Computed values

Hf6IrSb2 (P-62m, no. 189) by r2SCAN (remark: metallic, and in good metals electrons carry most of the heat) -> bulk-to-shear modulus ratio 1.89, speed of longitudinal sound waves 4.22 km s⁻¹, transverse speed of sound 2.35 km s⁻¹, mean sound velocity vm 2.62 km s⁻¹, T_Debye 282 K, minimum lattice thermal conductivity 0.65 W/(m K)
Ca2CuIn (P4/mmm) by r2SCAN (remark: metallic, and in good metals electrons carry most of the heat) -> bulk-to-shear modulus ratio 1.75, speed of longitudinal sound waves 4.04 km s⁻¹, transverse speed of sound 2.30 km s⁻¹, mean sound velocity vm 2.56 km s⁻¹, T_Debye 260 K, minimum lattice thermal conductivity 0.56 W/(m K)
Ba5Mg4Ag (P4/mmm, no. 123) by r2SCAN (remark: metallic, and in good metals electrons carry most of the heat) -> bulk-to-shear modulus ratio 1.65, speed of longitudinal sound waves 2.97 km s⁻¹, transverse speed of sound 1.72 km s⁻¹, mean sound velocity vm 1.91 km s⁻¹, T_Debye 166 K, minimum lattice thermal conductivity 0.30 W/(m K)
Cu5Cr2O10 (P-1, no. 2) by r2SCAN+U -> bulk-to-shear modulus ratio 2.28, speed of longitudinal sound waves 4.79 km s⁻¹, transverse speed of sound 2.52 km s⁻¹, mean sound velocity vm 2.82 km s⁻¹, T_Debye 367 K, minimum lattice thermal conductivity 1.0 W/(m K)
Mg2Au4ZnAl (R-3m, no. 166) by r2SCAN (remark: metallic, and in good metals electrons carry most of the heat) -> bulk-to-shear modulus ratio 4.38, speed of longitudinal sound waves 3.55 km s⁻¹, transverse speed of sound 1.48 km s⁻¹, mean sound velocity vm 1.68 km s⁻¹, T_Debye 196 K, minimum lattice thermal conductivity 0.56 W/(m K)
ScMgZrZn (P4mm, no. 99) by r2SCAN (remark: metallic, and in good metals electrons carry most of the heat) -> bulk-to-shear modulus ratio 1.92, speed of longitudinal sound waves 5.14 km s⁻¹, transverse speed of sound 2.85 km s⁻¹, mean sound velocity vm 3.17 km s⁻¹, T_Debye 345 K, minimum lattice thermal conductivity 0.80 W/(m K)
Y2Zn3Ga4Al (P-4m2, no. 115) by r2SCAN (remark: metallic, and in good metals electrons carry most of the heat) -> bulk-to-shear modulus ratio 1.67, speed of longitudinal sound waves 4.99 km s⁻¹, transverse speed of sound 2.88 km s⁻¹, mean sound velocity vm 3.19 km s⁻¹, T_Debye 362 K, minimum lattice thermal conductivity 0.87 W/(m K)
Ba2PdGa10 (I4/mmm, no. 139) by r2SCAN (remark: metallic, and in good metals electrons carry most of the heat) -> bulk-to-shear modulus ratio 2.04, speed of longitudinal sound waves 3.95 km s⁻¹, transverse speed of sound 2.15 km s⁻¹, mean sound velocity vm 2.40 km s⁻¹, T_Debye 259 K, minimum lattice thermal conductivity 0.60 W/(m K)
Ag3TeSe2 (P21/m, no. 11) by r2SCAN+rVV10 (remark: metallic, and in good metals electrons carry most of the heat) -> bulk-to-shear modulus ratio 3.96, speed of longitudinal sound waves 2.85 km s⁻¹, transverse speed of sound 1.24 km s⁻¹, mean sound velocity vm 1.40 km s⁻¹, T_Debye 144 K, minimum lattice thermal conductivity 0.35 W/(m K)
Mg3MnNi2 (Fd-3m, no. 227) by r2SCAN (remark: metallic, and in good metals electrons carry most of the heat) -> bulk-to-shear modulus ratio 1.53, speed of longitudinal sound waves 5.74 km s⁻¹, transverse speed of sound 3.39 km s⁻¹, mean sound velocity vm 3.76 km s⁻¹, T_Debye 447 K, minimum lattice thermal conductivity 1.1 W/(m K)
Rb3MnF7 (P4/mbm, no. 127) by r2SCAN+U -> bulk-to-shear modulus ratio 2.21, speed of longitudinal sound waves 3.53 km s⁻¹, transverse speed of sound 1.87 km s⁻¹, mean sound velocity vm 2.09 km s⁻¹, T_Debye 242 K, minimum lattice thermal conductivity 0.61 W/(m K)
Ga2AlVO6 (C2/c) by r2SCAN+U -> bulk-to-shear modulus ratio 2.28, speed of longitudinal sound waves 7.85 km s⁻¹, transverse speed of sound 4.13 km s⁻¹, mean sound velocity vm 4.62 km s⁻¹, T_Debye 632 K, minimum lattice thermal conductivity 1.9 W/(m K)
BaCuCrS3 (P21/m, no. 11) by r2SCAN -> bulk-to-shear modulus ratio 1.77, speed of longitudinal sound waves 4.84 km s⁻¹, transverse speed of sound 2.75 km s⁻¹, mean sound velocity vm 3.05 km s⁻¹, T_Debye 332 K, minimum lattice thermal conductivity 0.77 W/(m K)
Y3SiN (Cmcm, no. 63) by r2SCAN (remark: metallic, and in good metals electrons carry most of the heat) -> bulk-to-shear modulus ratio 1.62, speed of longitudinal sound waves 5.95 km s⁻¹, transverse speed of sound 3.46 km s⁻¹, mean sound velocity vm 3.84 km s⁻¹, T_Debye 415 K, minimum lattice thermal conductivity 0.95 W/(m K)
Cd2BeO3 (Cmc21, no. 36) by r2SCAN -> bulk-to-shear modulus ratio 3.27, speed of longitudinal sound waves 5.48 km s⁻¹, transverse speed of sound 2.55 km s⁻¹, mean sound velocity vm 2.88 km s⁻¹, T_Debye 373 K, minimum lattice thermal conductivity 1.1 W/(m K)
HgC2NH2I2 (P-1, no. 2) by r2SCAN+rVV10 -> bulk-to-shear modulus ratio 1.99, speed of longitudinal sound waves 1.89 km s⁻¹, transverse speed of sound 1.04 km s⁻¹, mean sound velocity vm 1.15 km s⁻¹, T_Debye 124 K, minimum lattice thermal conductivity 0.29 W/(m K)
La4Zn3Bi8 (I-42m, no. 121) by r2SCAN+rVV10 (remark: metallic, and in good metals electrons carry most of the heat) -> bulk-to-shear modulus ratio 1.86, speed of longitudinal sound waves 3.21 km s⁻¹, transverse speed of sound 1.79 km s⁻¹, mean sound velocity vm 2.00 km s⁻¹, T_Debye 193 K, minimum lattice thermal conductivity 0.40 W/(m K)
LaAgAuAl2 (I-4m2, no. 119) by r2SCAN (remark: metallic, and in good metals electrons carry most of the heat) -> bulk-to-shear modulus ratio 2.59, speed of longitudinal sound waves 4.18 km s⁻¹, transverse speed of sound 2.11 km s⁻¹, mean sound velocity vm 2.36 km s⁻¹, T_Debye 254 K, minimum lattice thermal conductivity 0.61 W/(m K)
Zr2RhGe2 (C2/m, no. 12) by r2SCAN (remark: metallic, and in good metals electrons carry most of the heat) -> bulk-to-shear modulus ratio 2.13, speed of longitudinal sound waves 5.63 km s⁻¹, transverse speed of sound 3.02 km s⁻¹, mean sound velocity vm 3.38 km s⁻¹, T_Debye 385 K, minimum lattice thermal conductivity 0.96 W/(m K)
Mg12ZnGa3 (P4/mmm, no. 123) by r2SCAN (remark: metallic, and in good metals electrons carry most of the heat) -> bulk-to-shear modulus ratio 1.82, speed of longitudinal sound waves 5.27 km s⁻¹, transverse speed of sound 2.97 km s⁻¹, mean sound velocity vm 3.30 km s⁻¹, T_Debye 362 K, minimum lattice thermal conductivity 0.85 W/(m K)
W2Rh3Ir3 (Amm2, no. 38) by r2SCAN (remark: metallic, and in good metals electrons carry most of the heat) -> bulk-to-shear modulus ratio 1.95, speed of longitudinal sound waves 5.66 km s⁻¹, transverse speed of sound 3.13 km s⁻¹, mean sound velocity vm 3.48 km s⁻¹, T_Debye 428 K, minimum lattice thermal conductivity 1.1 W/(m K)
Y3Ag4Al2 (C2/m, no. 12) by r2SCAN (remark: metallic, and in good metals electrons carry most of the heat) -> bulk-to-shear modulus ratio 2.27, speed of longitudinal sound waves 4.39 km s⁻¹, transverse speed of sound 2.32 km s⁻¹, mean sound velocity vm 2.59 km s⁻¹, T_Debye 276 K, minimum lattice thermal conductivity 0.64 W/(m K)
Y3Ga2Ge2 (C2/m, no. 12) by r2SCAN (remark: metallic, and in good metals electrons carry most of the heat) -> bulk-to-shear modulus ratio 1.60, speed of longitudinal sound waves 4.99 km s⁻¹, transverse speed of sound 2.91 km s⁻¹, mean sound velocity vm 3.23 km s⁻¹, T_Debye 342 K, minimum lattice thermal conductivity 0.76 W/(m K)
Sc6WBi2 (P-62m) by r2SCAN (remark: metallic, and in good metals electrons carry most of the heat) -> bulk-to-shear modulus ratio 1.60, speed of longitudinal sound waves 4.37 km s⁻¹, transverse speed of sound 2.55 km s⁻¹, mean sound velocity vm 2.83 km s⁻¹, T_Debye 293 K, minimum lattice thermal conductivity 0.64 W/(m K)
NdOs4P12 (Im-3, no. 204) by r2SCAN (remark: metallic, and in good metals electrons carry most of the heat) -> bulk-to-shear modulus ratio 1.56, speed of longitudinal sound waves 6.60 km s⁻¹, transverse speed of sound 3.88 km s⁻¹, mean sound velocity vm 4.30 km s⁻¹, T_Debye 512 K, minimum lattice thermal conductivity 1.3 W/(m K)
YZrCo2Al (Imm2) by r2SCAN (remark: metallic, and in good metals electrons carry most of the heat) -> bulk-to-shear modulus ratio 2.45, speed of longitudinal sound waves 5.16 km s⁻¹, transverse speed of sound 2.66 km s⁻¹, mean sound velocity vm 2.97 km s⁻¹, T_Debye 342 K, minimum lattice thermal conductivity 0.87 W/(m K)
InAsS3 (Pnma, no. 62) by r2SCAN+rVV10 -> bulk-to-shear modulus ratio 1.85, speed of longitudinal sound waves 3.41 km s⁻¹, transverse speed of sound 1.91 km s⁻¹, mean sound velocity vm 2.13 km s⁻¹, T_Debye 223 K, minimum lattice thermal conductivity 0.50 W/(m K)
La3SiN4F (Pnma) by r2SCAN -> bulk-to-shear modulus ratio 2.08, speed of longitudinal sound waves 5.86 km s⁻¹, transverse speed of sound 3.17 km s⁻¹, mean sound velocity vm 3.54 km s⁻¹, T_Debye 430 K, minimum lattice thermal conductivity 1.1 W/(m K)
LaAu2Al5 (Immm) by r2SCAN (remark: metallic, and in good metals electrons carry most of the heat) -> bulk-to-shear modulus ratio 1.93, speed of longitudinal sound waves 4.90 km s⁻¹, transverse speed of sound 2.72 km s⁻¹, mean sound velocity vm 3.02 km s⁻¹, T_Debye 336 K, minimum lattice thermal conductivity 0.80 W/(m K)
Y2NiRh (Amm2, no. 38) by r2SCAN (remark: metallic, and in good metals electrons carry most of the heat) -> bulk-to-shear modulus ratio 2.97, speed of longitudinal sound waves 4.39 km s⁻¹, transverse speed of sound 2.12 km s⁻¹, mean sound velocity vm 2.38 km s⁻¹, T_Debye 258 K, minimum lattice thermal conductivity 0.64 W/(m K)
CaLaMg2In2 (P-3m1, no. 164) by r2SCAN (remark: metallic, and in good metals electrons carry most of the heat) -> bulk-to-shear modulus ratio 1.30, speed of longitudinal sound waves 4.20 km s⁻¹, transverse speed of sound 2.59 km s⁻¹, mean sound velocity vm 2.86 km s⁻¹, T_Debye 281 K, minimum lattice thermal conductivity 0.57 W/(m K)
TaNb2Mo (I4/mmm, no. 139) by r2SCAN (remark: metallic, and in good metals electrons carry most of the heat) -> bulk-to-shear modulus ratio 4.42, speed of longitudinal sound waves 4.86 km s⁻¹, transverse speed of sound 2.02 km s⁻¹, mean sound velocity vm 2.29 km s⁻¹, T_Debye 263 K, minimum lattice thermal conductivity 0.74 W/(m K)